r2SCAN gives RbAlC4 [P6222] an optical dielectric constant calculated with r2SCAN of 2.28.

r2SCAN gives orthorhombic Cs2ZnSiTe4 [C222] a D_calc of 4.99 g/cm3, an energy relative to the most stable decomposition products of 77 meV per atom and a cohesive energy (E_coh) of 2.78 eV atom⁻¹.

PBE predicts that V3B4P [P-6m2] has an average volume per atom of 9 Å3/atom.

r²SCAN+U predicts that monoclinic Sr4Co2Fe2O11 [P2/m] has an average volume per atom of 12 Å3/atom.

PBE gives hexagonal LaSc3 [P63/mmc] an average volume per atom of 28 Å3/atom.

r²SCAN+U gives monoclinic FeScAs2O8 [P2/m] an average volume per atom of 10 Å3/atom.

r2SCAN predicts that triclinic MnAlSb2O6 [P1] (remark: the magnetic order is undecided) has a largest site-resolved magnetic moment of 3.26 μ_B, a saturation magnetization of 0.31 T and an E(lowest non-FM order) − E(FM) of 0.0 meV per magnetic atom.

r2SCAN gives Li3Mn2GeAs [P4mm] an average volume per atom of 16 Å3/atom.

r2SCAN gives tetragonal MnCoSn4 [P4/nbm] a K0 of 67 GPa.

r2SCAN gives rhombohedral Sr3Mn2As2Te2 [R-3m] a D_calc of 4.89 g/cm3 and a cohesive energy (E_coh) of 3.84 eV atom⁻¹.

PBE predicts that Ba3Ru4As4 [I-43m] has a D_calc of 7.59 g/cm3, a cohesive energy (E_coh) of 4.60 eV atom⁻¹ and an electronic DOS g(EF) of 0.71 per eV per atom.

r²SCAN+U gives monoclinic Na2LiMoF6 [P21/c] a D_calc of 3.69 g/cm3 and an energy relative to the most stable decomposition products of 0 meV per atom.

PBE predicts that cubic Sc3PtO [Pm-3m] has a net magnetization of 0.0 μ_B/atom.

r²SCAN+rVV10 gives orthorhombic K3NaPd2As4 [Pmmn] a net magnetization of 0.0 μ_B/atom.

r2SCAN gives hexagonal SrEuNBr [P63mc] (remark: the magnetic order is undecided) a largest site-resolved magnetic moment of 6.69 μ_B, a saturation magnetization of 0.87 T and an E(lowest non-FM order) − E(FM) of 1 meV per magnetic atom.

r2SCAN predicts that rhombohedral VSiC2 [R-3m] has a largest site-resolved magnetic moment of 0.59 μ_B, a saturation magnetization of 0.22 T, a magnitude of the spin polarization at the Fermi level of 21 % and an E(lowest non-FM order) − E(FM) of 10 meV per magnetic atom.